Calculated properties

Calculations on the (010) surface of KAuCdS2 in P2/c (5.3 Å film) with SCAN+rVV10 (remark: doubtful: it includes the strain energy of another functional's geometry) yield a specific surface energy of 0.61 J/m2.
With DFT-r2SCAN, we obtain for the (11-20) face of TaCoNiSi3 in R3m (slab thickness = 9.6 Å) a specific surface energy of 2.11 J/m2.
Calculations on the (001) face of Ag2CuIn4 in C2/m (slab thickness = 10.8 Å) with HSE12s (remark: doubtful: it includes the strain energy of another functional's geometry) yield a specific surface energy of 0.62 J/m2.
Calculations on the (010) face of TiRu3P2 in Pmc21 (slab thickness = 13.6 Å) with r²SCAN+D3(BJ)-ATM yield a specific surface energy of 2.62 J/m2.
With PET-OMat-S (machine-learned potential), we obtain for the (100) face of La2NiAl4Ge2 in I4/mmm (slab thickness = 6.3 Å) a specific surface energy of 0.97 J/m2.
With DFT-PBEsol, we obtain for the (110) face of CrIrAl2 in Fm-3m (slab thickness = 4.2 Å) a specific surface energy of 2.06 J/m2.
With DFT-r2SCAN, we obtain for the (10-10) surface of EuHgPb in P63mc (8.6 Å film) (remark: doubtful: it includes the strain energy of another functional's geometry) a specific surface energy of 0.79 J/m2.
With DFT-PBEsol, we obtain for the (110) face of BaSr4Ca in P4/mmm (slab thickness = 6.7 Å) (remark: doubtful: the cells may differ in a second way, such as a distortion that only some of them made, so their differences needn't come from the stated change) a specific surface energy of 0.40 J/m2.
With HSEsol+SOC, we obtain for the (001) face of orthorhombic TlO4Cl in Pnma (slab thickness = 3.7 Å) (remark: doubtful: it includes the strain energy of another functional's geometry) a specific surface energy of 0.10 J/m2.
Calculations on the (110) surface of TiRu3RhAl3 in P4mm (4.2 Å film) with DFT-r2SCAN yield a specific surface energy of 2.50 J/m2.
With HISS+SOC, we obtain for the (11-20) face of ordered Ba0.5Sr0.5F in R-3m (slab thickness = 11.0 Å) (remark: doubtful: it includes the strain energy of another functional's geometry) a specific surface energy of 0.36 J/m2.
Calculations on the (101) face of Ti2TaCo3 in P4/mmm (slab thickness = 8.2 Å) with DFT-r2SCAN yield a specific surface energy of 2.57 J/m2.
Calculations on the (10-10) face of NaAcPo2 in R-3m (slab thickness = 8.3 Å) with DFT-HSE06 yield a specific surface energy of 0.59 J/m2.
Calculations on the (010) face of NbCuTe2 in P21/m (slab thickness = 3.8 Å) with DFT-r2SCAN yield a specific surface energy of 0.51 J/m2.
With DFT-r2SCAN, we obtain for the (11-20) face of CdCN2 in R-3m (slab thickness = 15.9 Å) a specific surface energy of 0.57 J/m2.
As measured, Fe (phase not stated) has a mean surface energy of 2 J/m² (at elevated temperature). Calculations on the (11-20) surface of Fe in P6/mmm (3.8 Å film) with DFT-PBEsol yield a specific surface energy of 2.67 J/m2.
Calculations on the (10-10) face of IrNi in R-3m (slab thickness = 3.8 Å) with MACE-MPA-0 (machine-learned potential) yield a specific surface energy of 2.34 J/m2.
Calculations on the (001) surface of ZrNbO4 in C2/m (19.2 Å film) with r²SCAN+D3(BJ) (remark: doubtful: a missing or small moment may come from starting with too little spin, or none) yield a specific surface energy of 0.93 J/m2.
Calculations on the (001) face of RhPt8Al2 in C2/m (slab thickness = 17.7 Å) with DFT-r2SCAN yield a specific surface energy of 1.88 J/m2.
With HISS, we obtain for the (110) face of MgHfCuZn in F-43m (slab thickness = 6.7 Å) (remark: doubtful: it includes the strain energy of another functional's geometry) a specific surface energy of 1.65 J/m2.
Calculations on the (10-10) face of Hf6In2N in P-3m1 (slab thickness = 10.8 Å) with rev-vdW-DF2 (remark: doubtful: it includes the strain energy of another functional's geometry) yield a specific surface energy of 1.75 J/m2.
Calculations on the (110) surface of V3Ru in Fm-3m (10.4 Å film) with HISS (remark: doubtful: it includes the strain energy of another functional's geometry) yield a specific surface energy of 3.20 J/m2.
With DFT-HSE06, we obtain for the (10-10) face of MnCoGe in P63/mmc (slab thickness = 10.4 Å) (remark: doubtful: it includes the strain energy of another functional's geometry) a specific surface energy of 1.40 J/m2.
With DFT (LDA), we obtain for the (100) face of ZrBi in P4/nmm (slab thickness = 11.9 Å) (remark: doubtful: it includes the strain energy of another functional's geometry) a specific surface energy of 1.45 J/m2.